Simulation summary

Within PBE+D4, 2H-silicon carbide (initial structure: wurtzite) (remark: doubtful: it includes the strain energy of another functional's geometry) is found to have an E − E(P3m1) of 4.25 meV atom⁻¹.